{"formula": "CrNi2Te4", "sg": "C2/m", "xc": "DFT-HSE06", "remark": "doubtful", "calculated band gap [eV]": 0.00}
{"formula": "HfSnSi4CGe5", "sg": "R3", "xc": "MACE-MPA-0 (machine-learned potential)", "remark": "doubtful: it relaxed to a cell whose proportions differ from the given one's by over 8%", "c11 [GPa]": 18.47, "c12 [GPa]": 78.00, "c13 [GPa]": 48.96, "c33 [GPa]": 100.8, "c44 [GPa]": -11.12}
{"formula": "CH3GeNO", "sg": "Pnma", "xc": "rVV10", "calculated direct band gap [eV]": 4.629}
{"formula": "La3Hg3Bi4", "sg": "I-43d", "case": "lattice fixed to that of La3Au3Bi4", "xc": "DFT-r2SCAN", "mean density of states in a window of roughly ±0.4 eV centred on E_F [states/eV per atom]": 0.517}
{"formula": "ordered ZnSe0.5S0.5", "sg": "Pmc2_1", "xc": "HLE17", "hole effective mass m_h* harmonically averaged over directions [m_e]": 0.540, "median ħω of optical transitions [eV]": 6.633}
{"formula": "LaCu2Ga", "sg": "R-3m", "xc": "mBEEF", "cell volume per atom [Å³/atom]": 19.3}
{"formula": "Y2PtAuGa4Al8", "sg": "I4/mmm", "xc": "DFT-r2SCAN", "formation enthalpy [eV/atom]": -0.60}
{"formula": "Ga2Al4P5As", "sg": "P3m1", "case": "under biaxial strain of -1.5% in the (0001) plane", "xc": "r²SCAN+D3(BJ)", "cell volume per atom [Å³/atom]": 20.2}
{"formula": "PtTl2F6", "sg": "P-3m1", "xc": "DFT-PBEsol", "bulk modulus B_0 [GPa]": 29}
{"formula": "Si2CN4", "sg": "Aea2", "case": "under biaxial strain of -3% in the (010) plane", "xc": "DFT-HSE06", "maximum first-shell Si–neighbour separation r_max [Å]": 1.714, "(010) out-of-plane strain [%]": 0.974}
{"formula": "Sn3PbTe4", "sg": "Pm-3m", "xc": "M08-HX", "calculated band gap [eV]": 2.73}
{"formula": "K3SbO4", "sg": "P-43n", "xc": "BLYP+D3", "calculated band gap [eV]": 2.79}
{"formula": "ScMnSe3", "sg": "Pnma", "xc": "DFT-r2SCAN", "theoretical density [g/cm3]": 5.307, "average nearest-neighbor distance [Å]": 2.549, "lattice parameter a [Å]": 6.952, "lattice parameter b [Å]": 9.497, "c-axis length [Å]": 6.384, "average distance from the Se site to its first coordination shell [Å]": 2.655}
{"formula": "Ni7Ag", "sg": "Fm-3m", "case": "lattice fixed to that of Cu7Ag", "xc": "DFT-HSE06", "calculated band gap [eV]": 0.00}
{"formula": "MgLi2SiS4", "sg": "Aem2", "xc": "DFT-r2SCAN", "remark": "doubtful: the gap is so narrow that the bands may be inverted", "hole effective mass m_h* harmonically averaged over directions [m_e]": 1.152}
{"formula": "BaTi2TlO6", "sg": "Cm", "xc": "AM05", "mean density of states in a window of roughly ±0.2 eV centred on E_F [states/eV per atom]": 0.446}